Simulation summary

formula	space group	case	observed	functional	remark	result
tetragonal IrRb3O4	#139	Cl-on-O substitution, with 25% chlorine	-	r²SCAN	doubtful	c lattice constant 8.381 angstrom
Ti2HgCl4	C2/m	Br substituting for Cl (site 2 of 2), 6.25% Br	-	r2SCAN+D3(BJ)	-	c lattice constant 5.859 angstrom; mean distance between the dopant and its 3 nearest neighbours 2.653 angstrom; volumetric strain based on volume per atom 1.857 %
YbPdTl	P31m	-	-	r²SCAN	-	c lattice constant 3.868 angstrom
trigonal ordered MoSSe0.5Te0.5	#156	Bi-on-Se substitution, 1 of 4 replaced	-	r2SCAN+D3(BJ)	doubtful: two programs disagree under rev-vdW-DF2	c lattice constant 12.82 angstrom
tetragonal Au7InGe2	#139	Ni-on-Au substitution (4-fold site), with 14.3% nickel	-	r²SCAN	doubtful	c lattice constant 19.56 angstrom
tetragonal Mn2LaBaS5	#123	P-on-S substitution (site 2 of 2), 1 of 20 replaced	-	r²SCAN	not the ground state	c lattice constant 9.185 angstrom; mean distance between the dopant and its 2 nearest neighbours 2.347 angstrom; volumetric strain based on volume per atom 0.005 %
orthorhombic Ga3AgSr2Ge4	#21	Zn-on-Ge substitution (site 1 of 3), 1 of 12 replaced	-	r²SCAN	-	c lattice constant 10.32 angstrom; mean distance between the dopant and its 4 nearest neighbours 2.568 angstrom; volumetric strain based on volume per atom -0.816 %
chalcopyrite GaAgSe2	-	C-on-Se substitution, 1 of 16 replaced	-	HSE	-	c lattice constant 10.92 angstrom; mean distance between the dopant and its 4 nearest neighbours 2.074 angstrom; volumetric strain based on volume per atom -4.127 %
tetragonal CuPN2	#122	Ge-on-N substitution, with 12.5% germanium	-	r²SCAN	-	c lattice constant 7.339 angstrom; mean distance between the dopant and its 2 nearest neighbours 2.318 angstrom; volumetric strain based on volume per atom 18.44 %
hexagonal Ni3Cs2S4	#194	Bi-on-Ni substitution, 1 of 12 replaced	-	r²SCAN	-	c lattice constant 15.30 angstrom; mean distance between the dopant and its 4 nearest neighbours 2.728 angstrom; volumetric strain based on volume per atom 4.143 %
hexagonal Mn3Ge	#194	-	a = 5.36, c = 4.32 Å (hexagonal DO19)	r²SCAN	-	c lattice constant 4.383 angstrom; calculated density 6.986 g cm⁻³; average distance between Mn and its 12 nearest neighbours 2.714 angstrom
monoclinic ordered GaTe0.5Se0.25S0.25	#6	-	-	HSE06+D3	doubtful: two programs disagree under rev-vdW-DF2	c lattice constant 8.584 angstrom; angle between the a and c axes of the conventional cell 102.4 degrees
tetragonal Bi2AuY	#123	In-on-Bi substitution, 1 of 16 replaced	-	r²SCAN	doubtful: the cells may differ in a second way, such as a distortion that only some of them made, so their differences needn't come from the stated change	c lattice constant 4.347 angstrom; volumetric strain based on volume per atom 0.004 %
hexagonal Li3Co2Ti3	#189	-	-	r²SCAN	-	c lattice constant 2.863 angstrom; calculated density 4.021 g cm⁻³; ⟨d_NN⟩ 2.498 angstrom; average distance between Ti and its 12 nearest neighbours 2.760 angstrom
orthorhombic ordered In0.5Al0.5P0.5Sb0.5	#25	Sn-on-In substitution (site 3 of 3), 1 of 6 replaced	-	r²SCAN	doubtful	c lattice constant 17.95 angstrom; mean distance between the dopant and its 4 nearest neighbours 2.718 angstrom
minium (Pb3O4)	-	Ti-on-Pb substitution (3-fold site), 1 of 12 replaced	-	HSE	-	c lattice constant 6.738 angstrom; mean distance between the dopant and its 3 nearest neighbours 1.802 angstrom; volumetric strain based on volume per atom -0.506 %